Computed values

crystal  method  remark  reaction energy with each species adsorbed separately [eV]
conversion of adsorbed CH3NC(CH3)NCH and adsorbed oxygen into adsorbed CH3NC(CH3)NC and adsorbed OH on Ru(0001)  r2SCAN+rVV10//rev-vdW-DF2  not checked against measurements  0.58
conversion of adsorbed BH3 and adsorbed bromine into adsorbed BH2 and adsorbed HBr on Mo(111)  r2SCAN+rVV10//rev-vdW-DF2  not checked against measurements  2.47